{"compound": "monoclinic CaCdSi2O6", "space_group": "#15", "method": "DFT-LDA", "hole effective mass mh* harmonically averaged over directions [m_0]": 2.276}
{"compound": "rhombohedral CdPTe3", "space_group": "#148", "system": "nanosheet, layer number N = 1", "method": "rev-vdW-DF2", "hole effective mass mh* harmonically averaged over directions [m_0]": 0.194}
{"compound": "monoclinic HfGeO4", "space_group": "#13", "method": "PBE+U", "remark": "doubtful", "hole effective mass mh* harmonically averaged over directions [m_0]": 2.622}
{"compound": "monoclinic YGaSc3InN6", "space_group": "#8", "method": "GGA-PBE", "hole effective mass mh* harmonically averaged over directions [m_0]": 0.611}